DFT results

Within hybrid DFT (HSE06), EuSe2 (I4/mcm) is found to have a calculated band gap of 0.79 eV.